Simulation summary

compound, case, method, result
clean Si(100)-p(2×2) buckled-dimer surface after addition of 6.8 F atoms per nm², "recoil ejection of SiF from the surface, kick along the outward normal to the group SiF as a whole, which has 3 Si-Si bonds to the surface and whose Si lies 1.51 Å below the highest atom, 1.18 nm² cell at 0 K", r2SCAN, mean length of its Si-Si bonds to the surface (before the kick) 2.37 Å; Si-F bond length within the group (before the kick) 1.61 Å; total Bader charge of the group before recoil -0.03 e
"(100) face of Si₀.₅Ge₀.₅, 2×1 reconstructed and covered with one hydrogen per dimer atom, after gaining 0.8 HF units per square nanometer", "recoil ejection of SiHF from the surface, kick along the outward normal to the group SiHF as a whole, which has 2 Si-Si bonds to the surface and whose Si lies 1.47 Å below the highest atom, 1.22 nm² cell at 0 K", r2SCAN, mean length of its Si-Si bonds to the surface (before the kick) 2.34 Å; Si-H bond length within the group (before the kick) 1.48 Å; Si-F bond length within the group (before the kick) 1.63 Å; total Bader charge of the group before recoil -0.03 e